AlIrZrMg [No. 216] by PET-MAD-S 1.6 (machine-learned potential) → incompressibility 133 GPa
RbLiH2BrCl3 [P1] by PBEsol → incompressibility 13 GPa
Ag2Cu2Pd7Ni [No. 1] by MACE-MPA-0 (machine-learned potential) → incompressibility 134 GPa
ordered CsMg0.5Zn0.5TlF4 [No. 38] by SevenNet-l3i5+D3(BJ) (machine-learned potential) → incompressibility 33 GPa